{"compound": "ruthenium (0001) surface, bare before adsorption, with 7.9 × 10¹⁴ Br atoms/cm² adsorbed", "system": "reaction HBr(g) → Br(surface) + 1/2 H2(g), 0.76 nm² surface cell", "method": "rev-vdW-DF2//r2SCAN+rVV10", "remark": "r2SCAN+rVV10 missed its lab check", "mean energy change of the reaction on going from zero to this coverage [eV]": -1.57}
{"compound": "amorphous InGaZnO4", "system": "Ga atom (bonded to 4 O; to 5 O without the defect; 2.21 Å from the defect) at an O vacancy (charge 0; the missing O was bonded to 2 Ga and 1 Zn; nearest metals In at 2.1 Å, Zn at 2.1 Å, Ga at 2.2 Å, Ga at 2.9 Å and In at 3.2 Å)", "method": "DFT (r2SCAN)", "remark": "not checked against measurements; a learned potential made the glass; with the core hole its sign may differ", "ΔEB(Ga 1s, initial state) with respect to the pristine-film Ga average [eV]": -0.15, "initial-state gallium 1s core-electron binding energy minus that of the same atom without the defect [eV]": 0.53}
{"compound": "amorphous Si3N4 with surface densities of 4.3 NH2 and 4.3 NH per nm²", "system": "tetrakis(dimethylamido)hafnium adsorbed on a full inhibitor layer of acetylacetone (enol) (bound by Hacac + NH2* → C5H7O2* + NH3; 3.4 per nm²), less one molecule per cell,, 1.16 nm² supercell", "method": "transition-state theory on optB88-vdW//r2SCAN+rVV10", "remark": "not checked against measurements; one patch of a glass that a learned potential made; the slab has a lower form; with estimated vibrations", "log10(k_des/s⁻¹) for molecular desorption at 150 °C": 9.7, "log10(k_des/s⁻¹) for molecular desorption at 250 °C": 12.4}
{"compound": "gaseous SOF", "system": "name: fluorooxosulfur", "method": "ωB97M-V//ωB97X-D3(BJ)", "EA_adiab [eV]": 1.33}